DFT results

crystal, symmetry, system, functional, remark, initial-state part of the S 2p shift (relative to S on Si's site at charge 0) [eV]
diamond cubic Si, Fd-3m, "S on Si's site next to Te on Si's site, charge 0, atom: S with 3 Si at 2.31 Å, part of the defect", r²SCAN ΔSCF, "such values missed their lab check, which had only other elements; one k-point can split like atoms by about 0.3 eV", -0.90